First-principles data

When an N atom (in C6H18HfN3; bonded to 2 C and Hf) of the adsorbed product of the step Hf(NMe2)4 → Hf(NMe2)3* + NMe2* on pristine TiN(100) (coverage 0.86 per nm²) is calculated with r2SCAN ΔSCF on r2SCAN+rVV10 geometries (remark: its lab check passed, but had no case like this; the program warned about the relaxation's electronic state; the product may have lower forms), the initial-state contribution to the N 1s core-level shift relative to the substrate peak is 0.59 eV.
We ran rev-vdW-DF2 on SiClF3 adsorbed on Si-terminated ZrSi2(021) (axes c < a < b) (remark: this method missed its lab check on binding energies) and found that its Gibbs adsorption energy within the harmonic approximation at 200 °C and 10 Pa is 0.91 eV, its Gibbs adsorption energy within the harmonic approximation at 300 °C and 10 Pa is 1.14 eV and its Gibbs adsorption energy within the harmonic approximation at 400 °C and 10 Pa is 1.36 eV.
We ran HSE06 on Hg on Si's site in beta-Si3N4 (P63/m) (in its lowest form at each charge) (remark: the supercell may bias an open shell's anisotropy; it may have changed its form; not checked against measurements) and found that its (0/-1) charge transition level above the VBM at +2% biaxial strain in the (001) plane is 0.837 eV.
We ran rev-vdW-DF2 on RuI<sub>3</sub>* on mixed Ru/Si-terminated RuSi(110) (CsCl structure) and found that its nearest surface Si distance from adsorbate Ru is 2.31 Å, its shortest bond from adsorbate Ru to surface Ru is 2.85 Å, its nearest surface Ru distance from adsorbate I is 2.80 Å and its largest Ru-I bond length inside the adsorbate is 2.80 Å.
When the reaction [C2H5O]* + Hf(OtBu)4 → OtBu* + [C2H5O]Hf(OtBu)3 (Hf(OtBu)4 = tetrakis(tert-butoxo)hafnium) at a full inhibitor layer of ethanol (bound by EtOH → C2H5O* + ½ H2; 5.7 per nm²) on bare Ru(0001) (1.57 nm² cell, gas at 10 Pa) is calculated with transition-state theory on optB88-vdW//r2SCAN+rVV10 (remark: not checked against measurements; from a constrained structure, not a true saddle; with estimated vibrations), the log10[k(250 °C)/s⁻¹] for the adsorbed precursor state reacting is -24.1.
We ran r2SCAN+rVV10 on the band of the rock of CH2 bonded to C and Zn (one mode per cell) at the reacting site after the step O-H* + ZnEt2 → O-ZnEt* + C2H6 on hydroxylated (-111) face of monoclinic-phase HfO<sub>2</sub> with singly coordinated OH at 2.3 nm⁻² and bridging OH at 2.3 nm⁻² (1.3 nm² cell) (remark: such values missed their lab check in r2SCAN+rVV10; the product may have lower forms) and found that its band position (harmonic approximation) is 639 cm-1 and its harmonic frequency with H replaced by D is 493 cm-1.
We ran HSE06-D3(BJ)//r2SCAN+rVV10 on the reaction HfCp2Me2 → Hf(C5H5)2Me* + Me* (HfCp2Me2 = bis(cyclopentadienyl)dimethylhafnium) on amorphous TiO2 with 4.1 OH per nm² (1.46 nm² cell) (remark: r2SCAN+rVV10 missed its lab check on barriers; a lower path may exist; one patch of a glass that a learned potential made) and found that its activation energy E<sub>a</sub> referenced to the adsorbed state is 0.69 eV and its energy of the transition state with respect to the separated reactants is -0.68 eV.
We ran LAK on r2SCAN geometries on a Ga atom (bonded to 5 O at 1.82 to 2.01 Å) in In-Ga-Zn oxide (amorphous, 1:3:2 metal atomic ratio) (defect-free, quenched sample 3) (remark: such values missed their lab check; a learned potential made the glass) and found that its C_Q (e²qQ/h) of ⁷¹Ga is -16.8 MHz.
We ran r2SCAN on an O atom (bonded to 1 In, 1 Ga and 2 Zn; 3.88 Å from the defect) at interstitial H (charge +1; as a hydroxyl; nearest metals Zn at 2.2 Å, Ga at 2.4 Å, Zn at 2.4 Å, In at 2.6 Å and In at 2.8 Å) in In-Ga-Zn oxide (amorphous, 2:1:1 metal atomic ratio) (remark: such values missed their lab check; a learned potential made the glass; the sign means little, as η is near 1) and found that its ¹⁷O quadrupole coupling constant (C_Q) is -2.52 MHz and its EFG tensor asymmetry is 0.90.
We ran r2SCAN on Ti_In at the inversion domain boundary with the IDB* structure on the (10-10) plane in InN (indium(III) nitride) (P6<sub>3</sub>mc, no. 186) (charge +1) (remark: not checked against measurements) and found that its E<sub>seg</sub> at the site nearest the fault plane, negative for binding is -0.048 eV and its minimum segregation energy among sites near the fault, negative if attractive is -0.171 eV.
When gaseous MoBr2⁺ (quartet, cation of: molybdenum dibromide) is calculated with ωB97X-D3(BJ), the molybdenum–bromine distance (centre to ligand) is 2.297 Å and the Br–Mo–Br angle is 127 °.
When zinc grain boundary diffusion in fcc aluminum at the Σ9 (221)[1-10] symmetric tilt GB is calculated with PBEsol (remark: the same calculation in r2SCAN missed its lab check), the segregation energy relative to the most stable site in bulk Al (negative = favourable) is -0.14 eV.
We ran HSE06 on r2SCAN geometries on slip by 1/2[1-10] on (111) in AlSb (F-43m) (in the shuffle set, with 10×10²⁰ free electrons per cm³) (remark: not checked against measurements) and found that its unstable stacking energy, atoms relaxed laterally as well as along the fault normal is 632 mJ/m².
We ran r2SCAN with a full core hole on an O atom (neighbours Ga at 1.88 Å (which has 5 O), Ga at 2.05 Å (5 O), In at 2.10 Å (5 O), In at 2.37 Å (6 O)) in amorphous In-Ga mixed oxide with a molar In-to-Ga ratio of 1:1 (defect-free, quenched sample 3, 1 eV broadening, energy scale calibrated to ZnO's measured peak) (remark: such values missed their lab check; a learned potential made the glass) and found that its O K-edge XANES onset energy at σ = 0.25 Mb is 532.23 eV, its spectral centroid E<sub>c</sub> of the oxygen K-edge absorption in the range 528 to 548 eV is 538.93 eV, its photon energy of the 1st of 4 absorption maxima at the oxygen K edge is 534.8 eV, its O K-edge absorption peak energy (2nd of 4 peaks) is 536.6 eV, its photon energy at the 3rd of 4 O K-edge absorption maxima is 539.8 eV and its O K-edge XAS peak position (4th of 4 peaks) is 546.8 eV.
We ran r2SCAN+rVV10 on a Cl atom (bonded to Si, and to Ni of the surface) of intact adsorbed Si2Cl6 on bare NiSi(010), in the setting Pnma, whose b is the shortest axis (coverage 0.89 per nm²) (remark: the thin slab distorts; the surface is metastable, as it has a lower form; at best metastable, as a reacted form is lower) and found that its length of the Cl–Si bond is 2.07 Å, its Cl(adsorbate)-Ni(surface) bond distance is 2.56 Å and its height h above the top non-H atom of the adsorbate-free slab is 2.6 Å.
We ran r2SCAN+rVV10 with its own Born charges and ε∞ on the anatase polymorph of TiO<sub>2</sub> with 2 In and 1 W incorporated substitutionally at Ti sites for every 8 formula units (lowest arrangement found, stress-free, space group P1, the ideal anatase cell's axes a ≤ b, single domain at 0 K and fixed strain) (remark: this method missed its lab check; the cell is polar, so this may be a frozen ferroelectric's response) and found that its static dielectric tensor component ε<sub>aa</sub> is 40.5, its zero-frequency dielectric constant for E ∥ b is 78.0 and its static permittivity parallel to the c axis is 19.9.